crystal, space group, method, remark, mixing energy relative to Co₄Ag₅Sn₃ and Pd₄Ag₅Sn₃ in the P3m1 structure [meV atom⁻¹]
Co3PdAg5Sn3, P3m1, PBE, doubtful: it includes the strain energy of another functional's geometry, 13.51